Calculated properties

Task: estimate the r²SCAN result for K2UO4 [I4/mmm].
Answer: electronic part of the relative permittivity (εel) 3.56, min. optical phonon freq. 100 cm^-1, highest Γ-point phonon frequency including LO–TO splitting 782 cm^-1 and in-phase vibration frequency of K and its periodic replicas 123 cm^-1

Task: estimate the r²SCAN result for Pb4SCl6 [Imm2].
Answer: electronic part of the relative permittivity (εel) 5.24